Calculated properties

In2GaP2As (C2) / OFR2 (remark: doubtful: it includes the strain energy of another functional's geometry) / energy of mixing from Ga3P2As and In3P2As in the C222 structure 12.49 meV/atom